Computed values

HSE06+D3(BJ) run on SNF (space group P-421c), under an applied pressure of 1 GPa (remark: without LO-TO splitting) finished: highest-frequency Γ mode without LO–TO splitting = 1214 1/cm